monoclinic ordered LiHf₁.₅Zr₀.₅N₃ (Cm) was studied in HSE06 hybrid DFT (remark: doubtful: it includes the strain energy of another functional's geometry), where its ΔH_mix relative to LiHf₂N₃ (P-3m1) and LiZr₂N₃ (P-3m1) equals 0.969 meV per atom.